Computed values

Task: estimate the r²SCAN result for a random alloy of Hf0.875Cr0.125O2 in P2_1/c.
Answer: average first-neighbour Hf–O interatomic distance 2.15 Å and average first-neighbour Cr–O interatomic distance 2.11 Å

Q: What does r²SCAN give for a random alloy of Sn0.881S0.119O2 in P4_2/mnm?
A: The average first-neighbour Sn–O interatomic distance is 2.08 Å and the average first-neighbour S–O interatomic distance is 2.08 Å.

Q: What does r²SCAN give for a random alloy of Cu2.667Ag0.333AsS4 in Pmn2_1?
A: The average first-neighbour Cu–S interatomic distance is 2.29 Å and the average first-neighbour Ag–S interatomic distance is 2.49 Å.

Q: What does r²SCAN give for a random alloy of Mg0.733Tb0.267S in Fm-3m?
A: The average first-neighbour Mg–S interatomic distance is 2.63 Å and the average first-neighbour Tb–S interatomic distance is 2.75 Å.

Task: estimate the r²SCAN result for a random alloy of Sc0.233Hf0.767Ru in Pm-3m.
Answer: average first-neighbour Sc–Ru interatomic distance 2.81 Å and average first-neighbour Hf–Ru interatomic distance 2.79 Å

Q: What does r²SCAN+U give for a random alloy of YTi0.375Al0.625O3 in Pnma?
A: The average first-neighbour Ti–O interatomic distance is 2.03 Å and the average first-neighbour Al–O interatomic distance is 1.93 Å.

Task: estimate the r²SCAN result for a random alloy of (V0.75Nb0.25)2B3 in Cmcm.
Answer: average first-neighbour V–B interatomic distance 2.31 Å and average first-neighbour Nb–B interatomic distance 2.36 Å

Task: estimate the r²SCAN result for a random alloy of FePd0.25Ni0.75 in P4/mmm.
Answer: average first-neighbour Fe–Pd interatomic distance 2.60 Å, average first-neighbour Fe–Ni interatomic distance 2.54 Å, average Pd–Pd nearest-neighbor distance 2.66 Å, average first-neighbour Pd–Ni interatomic distance 2.58 Å and average Ni–Ni nearest-neighbor distance 2.53 Å